Calculated properties

Bi2SbAs [R-3m]; r²SCAN+rVV10; CIE 1976 lightness 98; a* (CIELAB colour) 0.00; CIELAB yellow-blue coordinate b* 0.00; C* value in CIELAB color space 0.00
Mg2TiRh4Ge [P4/mmm, tetragonal]; r²SCAN; CIE 1976 lightness 77; a* (CIELAB colour) -1; CIELAB yellow-blue coordinate b* 0.00; C* value in CIELAB color space 1